Calculated properties

amorphous In-Zn oxide (In:Zn = 5:1), O atom (bonded to 3 In at 2.05 to 2.20 Å), defect-free, quenched sample 5
functional: r²SCAN with semicore states
remark: such values missed their lab check; a learned potential made the glass
quadrupole coupling C_Q of ¹⁷O: 4.74 MHz

Ru(0001) with a quarter monolayer of atomic oxygen adsorbed at hcp hollows in a (2×2) arrangement, C atom (in C8H20N2Si; bonded to 3 H and C; C-C 1.52 Å) of reacted SiH2(NHtBu)2 (split into C8H20N2Si (on O and Ru) and 2 × H (on Ru)), adsorbed at an areal density of 0.57/nm²
functional: r²SCAN ΔSCF on r²SCAN+rVV10 geometries
remark: not checked against measurements; other products may be lower
core-level C 1s binding-energy shift (relative to C bonded to 3 H and C in gaseous SiH2(NHtBu)2, after adding the adsorbate-free surface's work function): -0.63 eV
initial-state part of the C 1s shift (relative to C bonded to 3 H and C in gaseous SiH2(NHtBu)2, after adding the adsorbate-free surface's work function): 1.99 eV
final-state (screening) part of the C 1s shift (relative to C bonded to 3 H and C in gaseous SiH2(NHtBu)2, after adding the adsorbate-free surface's work function): -2.62 eV